Cd4SSeTe2 (Amm2), neutral Te-on-S antisite, 32-atom cell
functional: vdW-DF2
calculated widest band gap in the vicinity of the Fermi level: 0.310 eV
calculated electronic gap between occupied and empty levels: 0.310 eV